{"formula": "otherwise clean Si(001)-2×1, with one P atom in the nearest like top site that isn't bonded to the site", "case": "reaction BH2* → BH* + H* (decomposition of an adsorbed fragment; the group's H moves to a surface Si atom that is three or more bonds from its site, and its B atom bonds to a surface Si atom that is two bonds from its site) at the two atoms of one dimer (Si-BH2 and Si-H), 2.36 nm² cell", "xc": "HSE06-D3(BJ)//r2SCAN+rVV10", "remark": "not checked against measurements; a bare dimer is flat rather than buckled in some state; the surface rearranged as it relaxed", "energy change of the reaction [eV]": -0.42, "reaction energy to the product, at the best site found [eV]": -0.67}
{"formula": "polar orthorhombic HfO₂ (space group 29) with a cation-site Si fraction of 6.25%", "case": "film constrained in plane to the (111) net of the polar phase, biaxially strained by 0%, own lowest-energy orientation, alloy modeled by one Hf₃₀Si₂O₆₄ SQS", "xc": "r2SCAN+rVV10", "effective coordination number of Si": 5.3, "average bond length lav of Si [Å]": 1.799, "effective coordination number of Hf": 6.4, "average bond length lav of Hf [Å]": 2.114, "effective coordination number of O": 3.1, "average bond length lav of O [Å]": 2.079}
{"formula": "pristine (010) facet of Pnma NiSi (smallest lattice constant b)", "case": "surface Si atom (bonded to 4 Ni and Si, and to F of the adsorbate; 0.1 Å above the adsorbate-free surface's top heavy atom) beside reacted HF (split into F (on Si) and H (on Si)), surface coverage 0.89 nm⁻²", "xc": "r2SCAN ΔSCF on r2SCAN+rVV10 geometries", "remark": "its lab check passed, but had no case like this; the thin slab distorts; the surface is metastable, as it has a lower form; other products may be lower", "binding energy Eb of the silicon 2p3/2 level with respect to the Fermi energy after calibration to one experimental line [eV]": 100.06, "Si 2p3/2 core-level shift with respect to the substrate line [eV]": 0.49, "initial-state part of BE(Si 2p3/2) − BE(substrate Si 2p3/2) [eV]": 0.20, "screening component of the substrate-referenced silicon 2p3/2 binding-energy shift [eV]": 0.29}
{"formula": "NH₂/NH-terminated β-Si₃N₄(0001) (6.0 NH₂/nm², 6.0 NH/nm²)", "case": "etch step (*N)2(*NH)SiF + H2O(g) → (*N)2SiF(OH)···*NH2 (H2O adding across the Si-N back bond (to *NH); biaxially strained by -2%), computational cell spanning 1.44 nm² in the surface plane", "xc": "transition-state theory on RPBE//r2SCAN+rVV10", "remark": "r2SCAN+rVV10 missed its lab check on barriers", "common logarithm of the rate in s⁻¹ per empty site for crossing the barrier from the gas at 1 Torr and 25 °C": -33.3, "common logarithm of the rate in s⁻¹ per empty site for crossing the barrier from the gas at 1 Torr and 250 °C": -18.4, "common logarithm of the rate in s⁻¹ per empty site for crossing the barrier from the gas at 1 Torr and 600 °C": -10.3, "log base 10 of the per-second reaction rate constant of the adsorbed species at 25 °C": -25.4}
{"formula": "fcc Al Σ3(112)[11̄0] symmetrical tilt grain boundary with Cu solute", "case": "one solute per 0.78 nm² of GB, occupying the Al site that is most compressed", "xc": "r²SCAN", "remark": "this method missed its lab check", "solute segregation energy, referenced to a substitutional site in bulk Al (negative values favour segregation) [eV]": -0.24}
{"formula": "coincidence interface of Mo(110) with bcc Ta(110)", "case": "commensurate 9:8 supercell, rotated 19.5°, with Ta strained 1.1%/1.1%", "xc": "r2SCAN+rVV10", "remark": "not checked against measurements; an idealized interface; a lower structure may exist; an atom of the conductor has entered the other material", "work of cleaving inside the Mo, leaving its interfacial layer attached [J m-2]": 6.71}
{"formula": "cubic W (tungsten)", "sg": "Im3̄m, #229", "case": "N at a vacancy trap site, nearest neighbors of N: 5 W", "xc": "r²SCAN", "shortest N-W interatomic distance [Å]": 2.04, "distance from N to the nearest ideal W lattice site (vacant) [Å]": 1.36}
{"formula": "cubic SiC (3C, F-43m) doped with 7.6×10²⁰ cm⁻³ Al (1.56% of the C sites)", "case": "periodic charge-neutral doping, pristine r2SCAN lattice constants, SOC not included", "xc": "r²SCAN", "remark": "not checked against measurements", "calculated undoped band-gap energy Eg0 [eV]": 1.720}
{"formula": "interstitial H in amorphous In-Ga-Zn oxide (In:Ga:Zn = 2:1:1)", "case": "171-atom sample no. 7", "xc": "r2SCAN + transition-state theory", "remark": "a learned potential made the glass; the activation energy is too high, to judge by measurements", "Ea of defect diffusion in charge state +1, 100–400 °C [eV]": 1.15, "log₁₀(D₀ / cm² s⁻¹) for charge state +1, 100–400 °C": -0.8}
{"formula": "amorphous In-Ga-Zn oxide (In:Ga:Zn = 2:2:1)", "case": "In atom (bonded to 4 O; 2.84 Å from the defect) at interstitial H (charge +1; as a hydroxyl; nearest metals Ga at 2.5 Å, Zn at 2.6 Å, In at 2.8 Å, In at 2.8 Å and In at 3.0 Å)", "xc": "HSE06 on r2SCAN geometries", "remark": "such values missed their lab check, which had only other elements; a learned potential made the glass", "¹¹⁵In NQCC (C_Q) [MHz]": 237}
{"formula": "amorphous Al2O3 with 7.2 OH per nm²", "case": "reaction C3H9Si* + H2 → C3H10Si + H* at a full inhibitor layer of chlorotrimethylsilane (bound by SiMe3Cl + H* → SiC3H9* + HCl; 2.7 per nm²), 1.11 nm² cell, gas at 10 Pa", "xc": "transition-state theory on optB88-vdW//r2SCAN+rVV10", "remark": "r2SCAN+rVV10 missed its lab check on layers' densities and losses; one patch of a glass that a learned potential made; the slab has a lower form; with estimated vibrations", "log10(k/s⁻¹) from the adsorbed state at 250 °C": -11.8}
{"formula": "amorphous multicomponent oxide with In, Ga and Zn cations in a mole ratio of 1:3:2", "case": "O atom (bonded to 2 Ga and 1 Zn; 2.79 Å from the defect) at an O vacancy holding two H (charge +2; as one H on metal and a hydroxyl; the missing O was bonded to 2 Ga and 1 Zn; nearest metals Ga at 1.9 Å, Ga at 2.0 Å, Zn at 2.9 Å, Ga at 3.3 Å and Ga at 3.3 Å)", "xc": "LAK on r2SCAN geometries", "remark": "such values missed their lab check; a learned potential made the glass", "¹⁷O QCC (C_Q) [MHz]": 4.66}
{"formula": "cubic ordered InAs₀.₂₅P₀.₇₅", "sg": "P4̄3m, #215", "case": "carbon interstitial defect (Cᵢ), ordered alloy", "xc": "HSE", "remark": "a lower state may be missing; this method missed its lab check on levels", "no-phonon line energy for electron trapping by the defect in charge state +1 [eV]": 0.60, "dFC (electron capture, initial charge state +1) [eV]": 0.36, "average phonon energy ⟨ħω⟩ for electron trapping at a defect of charge +1 [meV]": 57, "classical electron capture barrier for charge state +1 [eV]": 0.04}
{"formula": "clean monoclinic HfO₂(1̄11) surface", "case": "one impact of a neutral 50 eV Ar atom, incident along the normal, aimed at a point 0.1 Å from the highest atom, which is O, on a line that passes 0.10 Å from O at the top and 1.82 Å from Hf 0.9 Å below the top, slab at 0 K", "xc": "r²SCAN", "remark": "not checked against measurements; one trajectory, not a mean", "ΔE from the pre-impact slab and free projectile to the relaxed slab and everything that left it, at rest [eV]": 1.41}
{"formula": "otherwise bare GaN(101̄0)", "case": "reaction H* + H* → H2(g) (recombinative desorption) at two bonded surface atoms (Ga-H and N-H), cell cross-section 1.32 nm² parallel to the surface", "xc": "HSE06-D3(BJ)//r2SCAN+rVV10", "remark": "not checked against measurements", "reaction energy to the separated products [eV]": 2.02, "reaction energy ΔE before by-product desorption, products adsorbed [eV]": 1.84, "energy needed to release the adsorbed product into the gas phase [eV]": 0.19}
{"formula": "elementary step Ta(NH₃)Br* → Ta(HBr)(NH₂)* on the N termination of ε-TaN(101̄1)", "xc": "r2SCAN+rVV10//rev-vdW-DF2", "remark": "this method puts whole depositions too far uphill", "ΔE of reaction with adsorbates at infinite separation [eV]": 1.62}
{"formula": "H atom transfer from adsorbed CHNH to the Al-terminated Al₃Ta(110) surface, leaving HCN*", "xc": "rev-vdW-DF2", "remark": "not checked against measurements", "ΔE of reaction with adsorbates at infinite separation [eV]": 0.49}
{"formula": "surface reaction AlH₂_ads → AlH_ads + H_ads on RhAl(110), Al/Rh termination", "xc": "r2SCAN+rVV10//rev-vdW-DF2", "remark": "this method puts whole depositions too far uphill", "ΔE of reaction with adsorbates at infinite separation [eV]": -0.04}
{"formula": "otherwise clean GaAs(111)A-2×2", "case": "reaction H* → H(g) (desorption of a radical) at a surface Ga atom, with a bare neighbouring As atom, 1.66 nm² surface cell", "xc": "r2SCAN+rVV10", "remark": "not checked against measurements", "calculated desorption energy [eV]": 1.83}
{"formula": "(101) surface of α-cristobalite SiO₂ bearing 2.4 trimethylsiloxy and 2.4 OH groups per square nanometer", "case": "Cl atom (bonded to Zr; accepting an H bond from O; one of 4 alike) of intact adsorbed ZrCl4, surface coverage 0.61 nm⁻²", "xc": "HSE06 ΔSCF on r2SCAN+rVV10 geometries", "remark": "not checked against measurements; one of several forms of this termination", "chemical shift ΔEb of the chlorine 2p3/2 binding energy relative to chlorine bonded to zirconium in ZrCl₄ vapour [eV]": -1.98}
{"formula": "hydrogenated amorphous silicon carbonitride (SiCN:H) with 39% H (modelled as Si36N22C28H54)", "case": "reaction Si-N + CH3OH → Si-OCH3 + H-N of one molecule with one Si-N bond, at one 1.72 Å bond picked as typical, with the attacked Si bonded to 2 N and 2 C, and the leaving N to 3 Si at angles of 113° and 121° to the bond", "xc": "PBE0-D3(BJ) on r2SCAN+rVV10 geometries", "remark": "barely checked against measurements; the glass is a bond-switching model; probably about 0.2 eV too low, to judge by coupled cluster on molecules; the attacked bond doesn't fully break", "barrier height ΔE‡ relative to the infinitely separated molecule and glass [eV]": 1.68, "Ea (from the molecule's lowest state next to the bond) [eV]": 2.24}
{"formula": "amorphous Al₂O₃ film on amorphous InGaZn₄O₇", "case": "O atom (bonded to 1 H at 0.96 Å, 2 Zn at 1.97 to 2.08 Å and 1 In at 2.22 Å; bonded to the added H; 2.9 Å into the amorphous InGaZn4O7 from the interface) at Al on Zn's site with added H (charge +2; 2.2 Å into the amorphous InGaZn4O7 from the interface) in a stack", "xc": "PBEsol ΔSCF on HSE06 geometries", "remark": "atoms' shifts narrowly missed their lab check; one small model of the interface; includes a wider rearrangement of the stack", "ΔBE (O 1s, same atom, with defect minus without) [eV]": 2.20, "initial-state O 1s binding energy shift relative to the same atom in the defect-free structure [eV]": 1.34, "final-state component of the O 1s CLS vs. the same atom in the defect-free cell [eV]": 0.86}
{"formula": "gas-phase reaction Si(CH3)3(NHSi(CH3)3) + SiF(OSiH3)3 → SiF(CH3)3 + Si(CH3)3(NHSi(OSiH3)3)", "case": "second reactant: a molecular model of a fluoride; surface modeled: silica", "xc": "transition-state theory with Eckart tunneling on r2SCAN-D4//ωB97X-D3(BJ)", "remark": "not checked against measurements; part of the path wasn't followed, so the barrier may be higher", "log10 of the high-pressure-limit rate constant (cm³ molecule⁻¹ s⁻¹) at 100 °C": -32.7, "log10 of the high-pressure-limit rate constant (cm³ molecule⁻¹ s⁻¹) at 200 °C": -29.7, "log10 of the high-pressure-limit rate constant (cm³ molecule⁻¹ s⁻¹) at 300 °C": -27.7, "log10 of the high-pressure-limit rate constant (cm³ molecule⁻¹ s⁻¹) at 400 °C": -26.3}
{"formula": "F⁻-mediated splitting of Si(NH₂)₃-NHSi(CH₃)₃ (SiCN model cluster) at its Si–N bond under aqueous conditions", "case": "3 additional explicit water molecules, 1 M etchant, associative mechanism", "xc": "ωB97M-V/SMD//B3LYP-D4", "remark": "this method missed its lab check", "electronic energy change on forming the reactant complex from the isolated reactants [kJ mol⁻¹]": -44.8, "TS1 electronic energy relative to the free reactants (Si-F bond forms) [kJ mol⁻¹]": -5.5, "relative electronic energy of the first intermediate (adduct, separated reactants = 0) [kJ mol⁻¹]": -27.2, "electronic energy of the second transition state (hydrogen transfer) with respect to the isolated reactants [kJ mol⁻¹]": 1.5, "electronic energy of the second intermediate (adduct) relative to the isolated reactants [kJ mol⁻¹]": -10.5, "electronic energy of the third transition state (Si–N bond breaking) with respect to the separated reactants [kJ mol⁻¹]": 6.2}
{"formula": "Al(CH₃)₃/Al₃Sc(111) with mixed Al/Sc termination", "xc": "detailed balance with unit sticking on r2SCAN+rVV10//rev-vdW-DF2", "remark": "the same calculation in rev-vdW-DF2 missed its lab check on binding energies", "log10(kd/s⁻¹) for desorption at 200 °C": 5.9, "log10(kd/s⁻¹) for desorption at 300 °C": 7.9, "log10(kd/s⁻¹) for desorption at 400 °C": 9.3}
{"formula": "gas-phase silylation Ir(EtCp)(chd) + SiH4 → Ir(SiH3)(chd) + EtCpH", "case": "EtCpH: 1-ethylcyclopentadiene, chd: 1,3-cyclohexadiene", "xc": "transition-state theory with Eckart tunneling on r2SCAN-D4//ωB97X-D3(BJ)", "remark": "not checked against measurements; in ωB97M-V at 300 °C it's limited by the products' separation, so only an upper bound; part of the path wasn't followed, so the barrier may be higher", "log10 of the high-pressure-limit rate constant (cm³ molecule⁻¹ s⁻¹) at 100 °C": -33.5, "log10 of the high-pressure-limit rate constant (cm³ molecule⁻¹ s⁻¹) at 200 °C": -27.7, "log10 of the high-pressure-limit rate constant (cm³ molecule⁻¹ s⁻¹) at 300 °C": -24.0, "log10 of the high-pressure-limit rate constant (cm³ molecule⁻¹ s⁻¹) at 400 °C": -21.4}
{"formula": "bare C54 TiSi₂(001) surface", "case": "reaction C4H10O3P* → C4H9* + HO3P* at a full inhibitor layer of butylphosphonic acid (bound by BuPO3H2 → PC4H10O3* + H*; 3.8 per nm²), cell footprint 1.57 nm²", "xc": "r2SCAN+rVV10", "remark": "the slab has a lower form", "net Bader charge of the reacting Ti atom at the TS [e]": 1.42, "net Bader charge of the reacting C atom at the TS [e]": -0.36, "net Bader charge of the reacting P atom at the TS [e]": 2.36}
{"formula": "aqueous InCl2(H2O)-PH2", "case": "before any attack on the bond shown by the dash", "xc": "ωB97M-V/SMD//B3LYP-D4", "Wiberg bond index (WBI) for the In-P bond to the departing group": 0.93, "IAO charge on the central In atom [e]": 1.11, "intrinsic atomic orbital (IAO) charge of the departing phosphorus [e]": -0.23, "HOMO energy [eV]": -9.308, "LUMO energy (may be a diffuse state) [eV]": 0.065}
{"formula": "zinc-blende Ga₀.₇₅Sc₀.₂₅N with charge-compensating vacancies on 2.08% of the cation sublattice and 2.08% of the N sublattice", "case": "zero external stress, random alloy modelled by one Ga₃₅Sc₁₂N₄₇ SQS", "xc": "r2SCAN+rVV10", "effective coordination number of Ga": 3.9, "average bond length lav of Ga [Å]": 1.950, "effective coordination number of Sc": 3.9, "average bond length lav of Sc [Å]": 2.068, "effective coordination number of N": 3.8, "average bond length lav of N [Å]": 1.974}
{"formula": "fluorine substituting for oxygen in amorphous InGaZnO₄ with a low density of 5.53 g/cm³", "case": "first shell of the O site before the defect is introduced: Ga at 1.81 Å, Zn at 1.92 Å, In at 2.13 Å", "xc": "DD-PBE0", "remark": "a learned potential made the glass; not checked against measurements; one site in one model", "ΔE_rxn of O vacancy filling (½F₂ reference, charge 0 → +1, EF = EC, negative when favored) [eV]": -3.42, "ΔE_rxn of O vacancy filling (½F₂ reference, charge +2 → +1, EF = EC, negative when favored) [eV]": -5.56}
{"formula": "monoclinic ordered Hf₀.₅Zr₀.₅O₂", "sg": "P2₁, #4", "case": "carbon replacing hafnium (CHf), atomically ordered alloy, growth limit most favourable to defect formation, carbon and hafnium chemical potentials of -1.89 and -9.21 eV, respectively, measured from the elements", "xc": "r2SCAN with HSE06 band edges", "remark": "an unsure finite-size correction; not checked against measurements", "formation energy at the VBM for charge state -4 [eV]": 19.70}
{"formula": "SiH2(NEt2)2 adsorbed on bare MgO(100)", "case": "molecularly adsorbed at 0.57 per nm²", "xc": "r2SCAN+rVV10", "surface distortion energy [eV]": 0.49, "distortion energy of the adsorbate, E_dist,ads [eV]": 1.90, "interaction energy (E_int) of the distorted fragments, adsorbate and surface [eV]": -4.27, "change in nonlocal dispersion energy on adsorption [eV]": -0.72}